Computed values

reaction Ni(Me-amd)2* + H* → Ni(Me-amd)* + HMe-amd* on Al-terminated Ni2Al3(10-11), HMe-amd: N,N'-dimethylacetamidine, Me-amd: N,N'-dimethylacetamidinate
functional: optB88-vdW//rev-vdW-DF2
remark: this method puts whole depositions too far uphill
reaction energy (each species adsorbed separately): -0.59 eV

bare Ge(100), with buckled dimers (p(2×2)), reaction Sn(NMe2)4 → Sn(NMe2)3* + NMe2* (dissociative adsorption), 1.28 nm² simulation cell
functional: r2SCAN+rVV10
remark: not checked against measurements
reaction energy (from the separated reactants to the product): -3.81 eV
reaction energy (from the separated reactants to the product, at the best site found): -4.21 eV

the reaction MoF5* + SiH3* → MoF4* + SiH3F* on Mo/Si-terminated tetragonal MoSi2(110)
functional: rev-vdW-DF2
remark: this method puts whole depositions too far uphill
reaction energy (each species adsorbed separately): -0.98 eV

clean Si(001)-2×1, reaction Si3H8(g) → SiH(SiH3)2* + H* (dissociative adsorption) at facing atoms of two dimer rows (bare Si and bare Si), 2.36 nm² cell
functional: HSE06-D3(BJ)//r2SCAN+rVV10
remark: not checked against measurements; a state with two lone dangling bonds may have a lower, spin-polarized form
reaction energy (from the separated reactants to the product): -2.63 eV

amorphous SiO2 with 4.1 OH per nm², reaction O-H* + O-NbCl4* → (O)2NbCl3* + HCl (later ligand exchange; following O-H* + NbCl5 → O-NbCl4* + HCl; the grafted Nb is bonded to one O and one OH of the surface), 1.45 nm² cell
functional: ωB97M-V//r2SCAN+rVV10 with a CCSD(T) cluster correction
remark: not checked against measurements; one patch of a glass that a learned potential made
reaction energy (to the separated products): 0.76 eV
reaction energy (to the adsorbed products, before desorption): 0.41 eV
desorption energy of the gaseous product: 0.35 eV

clean W(110), reaction Ta(NMe2)5 → Ta(NMe2)4* + NMe2* (dissociative adsorption), 1.13 nm² simulation cell
functional: rev-vdW-DF2//r2SCAN+rVV10
remark: not checked against measurements; other bonds change too
reaction energy (from the separated reactants to the product): -2.99 eV

elementary step CH$_2$CHCH$_2$* → CH$_2$CCH$_2$* + H* on the Si termination of NiSi$_2$(111) at 15.6 nm⁻² Ni precoverage, periodic surface cell of 1.15 square nanometres
functional: RPBE//rev-vdW-DF2
remark: not checked against measurements
reaction energy (each species adsorbed separately): 1.00 eV

the reaction CH3OH* → CH3* + OH* on Ir(111) precovered with 1.9 acac per nm², 1.61 nm² cell, acac: acetylacetonate
functional: optB88-vdW//rev-vdW-DF2
remark: not checked against measurements
reaction energy (each species adsorbed separately): -0.14 eV

reaction Pt(Cp)* + O* → Pt* + cyclo[CH(O)CHCHCHCH]* on Pt(111)
functional: optB88-vdW//rev-vdW-DF2
remark: this method puts whole depositions too far uphill
reaction energy (each species adsorbed separately): 0.30 eV

reaction Ru(dmpd)2* + O* → Ru(CH3C(CH)CHC(CH2)CH3)(dmpd)* + OH* on Ru(0001), dmpd: 2,4-dimethylpentadienyl
functional: rev-vdW-DF2
remark: this method puts whole depositions too far uphill
reaction energy (each species adsorbed separately): -2.30 eV

reaction Al(acac)I2* → AlI2* + acac* on Al/Cu-terminated θ-CuAl2(101), acac: acetylacetonate
functional: optB88-vdW//rev-vdW-DF2
remark: this method puts whole depositions too far uphill
reaction energy (each species adsorbed separately): 0.15 eV

CH$_3$C(O)CC(CH$_3$)O(ads) → CH$_3$CCC(CH$_3$)O(ads) + O(ads) on CoSi$_2$(110) with mixed Co/Si termination
functional: rev-vdW-DF2
remark: not checked against measurements; the surface itself rearranges
reaction energy (each species adsorbed separately): -0.99 eV

elementary step cyclo[CCHCHCHCH]* → cyclo[CCCHCHCH]* + H* on the Rh(100) surface
functional: rev-vdW-DF2
remark: not checked against measurements
reaction energy (each species adsorbed separately): 0.10 eV

reaction Al(N(CH3)2)(dmap)* → Al(N(CH3)2)* + dmap* on Al/Cu-terminated η2-CuAl(001) (axes b < c < a), dmap: 1-dimethylamino-2-propoxide
functional: optB88-vdW//rev-vdW-DF2
remark: this method puts whole depositions too far uphill
reaction energy (each species adsorbed separately): 0.39 eV

reaction SiCl* + H* → HCl* + Si* on Ni-terminated δ-Ni2Si(100) (axes b < a < c) precovered with 15.3 Si per nm², periodic surface cell of 1.05 square nanometres
functional: rev-vdW-DF2
remark: not checked against measurements; the surface itself rearranges
reaction energy (each species adsorbed separately): 1.27 eV

reaction cyclo[CCCHCHCHCH]* → CCHCHCHCHC* on Si/Ti-terminated C54-TiSi2(131) (axes a < b < c)
functional: rev-vdW-DF2
remark: not checked against measurements
reaction energy (each species adsorbed separately): 0.55 eV

otherwise H-terminated diamond (110) surface, reaction Cl* + H* → HCl(g) (recombinative desorption) at two bonded surface atoms (C-Cl and C-H), 1.07 nm² simulation cell
functional: r2SCAN+rVV10
remark: not checked against measurements
reaction energy (to the separated products): 2.43 eV
reaction energy (to the adsorbed products, before desorption): 2.24 eV
desorption energy of the gaseous product: 0.19 eV

the reaction CH3NH2* → CH3NH* + H* on Al-terminated D023-ZrAl3(110)
functional: optB88-vdW//rev-vdW-DF2
remark: not checked against measurements
reaction energy (each species adsorbed separately): -0.82 eV

bare TiN(100) facet, reaction SiH3(NSi2H6) → SiH3* + NSi2H6* (dissociative adsorption), 1.16 nm² simulation cell
functional: RPBE//r2SCAN+rVV10
remark: not checked against measurements; its electronic state is in doubt
reaction energy (from the separated reactants to the product, at the best site found): 0.19 eV

OH-terminated α-Al$_2$O$_3$(0001) with a bridging-OH coverage of 15.3 per nm², reaction O-AlMeCl* + O3 → O-AlCl(OOOMe)* (oxidant's insertion; following O-H* + AlMe2Cl → O-AlMeCl* + CH4; the grafted Al is bonded to one O and two OH of the surface), 1.37 nm² simulation cell
functional: ωB97M-V//r2SCAN+rVV10
remark: not checked against measurements
reaction energy (from the separated reactants to the product): -3.85 eV
reaction energy (from the separated reactants to the product, at the best site found): -3.96 eV

CNH(ads) → CN(ads) + H(ads) on Ti$_5$Si$_3$(0001) with mixed Si/Ti termination
functional: r2SCAN+rVV10//rev-vdW-DF2
remark: not checked against measurements; run without spin, with rev-vdW-DF2's change with spin added; the program warned about an electronic state; an adsorbed atom has sunk below the surface
reaction energy (each species adsorbed separately): -1.03 eV

reaction SiH3Cl* → SiH3* + Cl* on Si-terminated MnP-type RhSi(011) (axes b < a < c) precovered with 4.4 PF3 per nm², periodic surface cell of 1.58 square nanometres
functional: optB88-vdW//rev-vdW-DF2
remark: not checked against measurements; an adsorbed state may be short-lived
reaction energy (each species adsorbed separately): -0.30 eV

the reaction RuH(PF3)2* → RuH(PF3)* + PF3* on Al/Ru-terminated RuAl(110)
functional: optB88-vdW//rev-vdW-DF2
remark: this method puts whole depositions too far uphill; a ligand is bound by another atom than usual
reaction energy (each species adsorbed separately): -0.77 eV

SiF$_2$I$_2$* → SiF$_2$I* + I* on the Si-terminated Mo$_5$Si$_3$(110) surface
functional: r2SCAN+rVV10//rev-vdW-DF2
remark: not checked against measurements
reaction energy (each species adsorbed separately): -1.92 eV